Simulation summary

InGaZnO4 (amorphous, quench rate = 270 K/ps), O vacancy holding one H (charge 0; as H on metal; the missing O was bonded to 1 In, 1 Ga and 1 Zn; nearest metals Zn at 1.4 Å, Ga at 2.0 Å, In at 3.0 Å, In at 3.2 Å and Ga at 3.3 Å) | HSE06 on r²SCAN geometries (remark: not checked against measurements; a learned potential made the glass; it may ionize in a larger cell; this form is never the stable one in HSE06) | rms EPR linewidth ΔB_rms (whole pattern, In, Ga and H hyperfine structure): 373.0 mT | overall ESR hyperfine broadening from In, Ga and H nuclei (standard deviation σ, single dominant nucleus excluded): 141.7 mT | PR_spin (fraction of cell, ≈170 atoms): 0.046